First-principles data

compound & symmetry & method & remark & result & lab value \\
\hline
Al$_2$Mg & I4/mmm, No. 139 & r2SCAN & - & volume 17.9 Å³ per atom & - \\
Li2RhAl & F-43m & r2SCAN & - & phonon-limited resistivity at 300 K 7.5 μΩ cm & - \\
Sn$_4$InMg & Pmmm, No. 47 & r2SCAN, for the best-conducting or the mean polarisation & - & energy of the lowest plasmon for the best-conducting or the mean polarisation 12.96 eV & - \\
MoNbKO$_6$ & P1, No. 1 & r2SCAN with independent particles and HSE06's gap, at long wavelengths & - & long-wave birefringence by independent particles 0.137; long-wave refractive index by independent particles 2.22 & - \\
NbI$_4$Br & Pmmn, No. 59 & r2SCAN+rVV10, at 0 K, by one route & - & spontaneous polarisation 0.0 μC/cm² & - \\
MgNaBO$_3$ & P2$_1$3, No. 198 & r2SCAN & - & electronic permittivity 2.36; lowest optical vibration 143 cm⁻¹; highest vibration at Γ, with the longitudinal shift 1391 cm⁻¹; polar coupling factor 1/ε∞ − 1/ε0 0.252 & - \\
MgLi$_2$Sb & Fm$\bar{3}$m, No. 225 & r2SCAN & - & magnetic moment 0.00 μB per atom & - \\
Tl$_2$Sr & P6$_3$/mmc, No. 194 & r2SCAN+rVV10 & - & formation energy -0.46 eV per atom & - \\
α-HgI2 & P42/nmc & HSE06 & - & calculated least direct gap 2.05 eV & band gap = 2.14 eV (300 K) \\
HgCrO4 & Cmcm & G0W0 with spin-orbit coupling & - & calculated band gap 2.87 eV & - \\
NaAgAl & Cmcm & r2SCAN & - & volume 22.1 Å³ per atom & - \\
Rb2NbO3(OH) & P1 & r2SCAN & - & volume 15.7 Å³ per atom & - \\
Zn$_2$Li$_3$NaI$_8$ & P$\bar{4}$, No. 81 & r2SCAN+rVV10 & - & change of the mean refractive index with pressure 66.03 10⁻³ per GPa; largest stress-optic coefficient 45.9 per TPa; largest acousto-optic figure of merit for longitudinal sound 95.52 10⁻¹⁵ s³/kg; largest Brillouin figure n⁷p²/ρv 570.8 10⁻⁹ m² s/kg & - \\
CaB$_2$C$_2$ & I4/mcm, No. 140 & r2SCAN & - & electronic permittivity 12.24; lowest optical vibration at Γ 210 cm⁻¹; highest vibration at Γ, with the longitudinal shift 1296 cm⁻¹ & - \\
tetragonal NaSrPt$_{2}$H$_{6}$ & #123 & r2SCAN & - & formation energy -0.50 eV per atom & - \\
rutile tin(IV) oxide & - & HSE06 & - & calculated band gap 2.92 eV & band gap = 3.5 eV (approximate) \\
Ba$_3$Ra$_5$Te$_8$I$_8$ & Cm, No. 8 & r2SCAN+rVV10 & - & formation energy -1.74 eV per atom & - \\
SnZrTe$_4$ & Cmc2$_1$, No. 36 & r2SCAN+rVV10 & - & static dielectric constant 16.3 & - \\
LaB$_2$C$_2$ & P4/mbm, No. 127 & r2SCAN & - & density 5.27 g/cm³; energy above competing phases -103 meV/atom; cohesive energy 6.83 eV/atom; states at Fermi level 0.18 per eV per atom & - \\
GaHg$_2$Ag$_3$O$_2$ & P$\bar{3}$m1, No. 164 & anisotropic Eliashberg theory in PBEsol & - & superconducting temperature by anisotropic Eliashberg theory 0.0 K & - \\
AuPd$_3$Tl$_2$Se$_6$ & P$\bar{3}$m1, No. 164 & r2SCAN & - & phonon-limited resistivity at 300 K 531.4 μΩ cm & - \\
InPd$_2$Y & P6$_3$/mmc, No. 194 & r2SCAN, for the best-conducting or the mean polarisation & above a zero of ε1 at 2.35 eV that is too damped to count & energy of the lowest plasmon for the best-conducting or the mean polarisation 11.76 eV & - \\
ClO$_2$BF$_4$ & Cc, No. 9 & r2SCAN+D4 & - & field gradient Vzz at Cl -19.53 10²¹ V/m²; asymmetry η of the gradient at Cl 0.21; quadrupole resonance frequency of ³⁵Cl 19.42 MHz; quadrupole coupling of ³⁵Cl 38.57 MHz & - \\
Pd3Po2 & R32 & r2SCAN & - & magnetic moment 0.00 μB per atom & - \\